{"compound": "orthorhombic ReF6", "method": "r2SCAN+rVV10", "electron effective mass along the a axis [mₑ]": 11, "electron effective mass me* along the b direction [mₑ]": 13, "electron effective mass me* along the c direction [mₑ]": 16}
{"compound": "Hf3Zr2", "space_group": "Cmcm, orthorhombic", "method": "r2SCAN", "wavelength of the reflectance dip [nm]": 650, "R_min at the reflectivity dip [%]": 57}
{"compound": "Tl3Tm3US8", "space_group": "R-3m", "method": "r2SCAN+rVV10 shifted to the HSE06 gap", "remark": "4f levels left out", "calculated absorption edge offset above Eg [eV]": 0.02, "threshold energy for direct absorption of 10 per micrometer [eV]": 4.26, "α_dir(589 nm) [per μm]": 1.1, "photovoltaic efficiency limit of a 0.5 μm film from direct optical transitions [%]": 15.3}
{"compound": "CuAu6", "space_group": "R-3m, rhombohedral", "method": "r2SCAN", "interband contribution to ε2 at 0.5 eV": 17, "interband contribution to ε2 at 0.75 eV": 4.6, "interband contribution to ε2 at 1 eV": 2.0, "interband contribution to ε2 at 1.25 eV": 1.0, "interband contribution to ε2 at 1.5 eV": 1.3, "interband contribution to ε2 at 2 eV": 4.3}
{"compound": "SrCa2", "space_group": "I4/mmm", "method": "r2SCAN", "plasma energy [eV]": 3.87, "Fermi-surface rms average of vF [×10⁵ m/s]": 4.46, "ρ0λ product [×10⁻¹⁶ Ω m²]": 15.6, "lowest plasma frequency ωp [eV]": 3.72, "maximum Drude plasma frequency [eV]": 3.95, "electrical resistivity times electron mean free path (ρ·λ) for transport along the best axis [×10⁻¹⁶ Ω m²]": 15.0}
{"compound": "NaLiTa2Se4", "space_group": "P-3m1", "method": "r2SCAN + spin-orbit coupling", "SOC-induced valence-band spin splitting [meV]": 0.00, "spin-splitting parameter α of the valence band [eV Å]": 0.00, "conduction-electron spin splitting [meV]": 0.00, "conduction-band spin-splitting coefficient α [eV Å]": 0.00}
{"compound": "C9H9BN6O3", "space_group": "P63/m, hexagonal", "method": "r2SCAN+rVV10", "formation energy from the elements [eV per atom]": -0.35}
{"compound": "Cs2La2CeSe6", "space_group": "C2/m", "method": "r2SCAN+rVV10", "energy above the hull (EAH) [meV atom⁻¹]": 49, "cohesive energy [eV per atom]": 4.79, "density [g/cm^3]": 4.64}
{"compound": "Ag5Au6Sb", "space_group": "Immm, orthorhombic", "method": "r2SCAN", "bare Drude plasma energy [eV]": 5.60, "smallest principal value of unscreened ħω_p [eV]": 5.18, "localized surface plasmon resonance quality factor −ε1/ε2 at 633 nm": 1.3, "solar absorptance of an opaque sample [%]": 25, "VLT (10 nm film) [%]": 33, "spectral width of the indefinite-permittivity range [eV]": 0.00}
{"compound": "Pt4AuSe8", "space_group": "F-43m, cubic", "method": "r2SCAN", "calculated electronic band gap Eg with SOC included [eV]": 0.00}
{"compound": "Pd3Pt4Zn", "space_group": "C2/m, monoclinic", "method": "r2SCAN", "volume [Å^3/atom]": 14.9}
{"compound": "CsLaTe3O8", "space_group": "P-1, triclinic", "method": "r2SCAN", "shortest Te–O bond length [angstrom]": 1.85, "shortest La–O bond length [angstrom]": 2.41, "shortest Cs–O bond length [angstrom]": 3.09}
{"compound": "BaZnGa6", "space_group": "P4/mmm", "method": "r2SCAN", "real part of the dielectric constant at a wavelength of 633 nm": -3.6, "absorptive part ε2 of the complex permittivity for 633 nm light": 22}
{"compound": "Y4Zn2GaAl", "space_group": "R-3m, rhombohedral", "method": "r2SCAN", "DOS at EF [per eV per atom]": 0.56}
{"compound": "Pa6C5H", "space_group": "C2/m", "method": "r2SCAN", "mean imaginary part of the interband dielectric function from 800 to 2500 nm": 17}
{"compound": "Ti4C3N", "space_group": "R-3m", "method": "r2SCAN", "interband contribution to ε2 at 0.5 eV": 43, "interband contribution to ε2 at 0.75 eV": 26, "interband contribution to ε2 at 1 eV": 15, "interband contribution to ε2 at 1.25 eV": 10, "interband contribution to ε2 at 1.5 eV": 8.9, "interband contribution to ε2 at 2 eV": 9.7}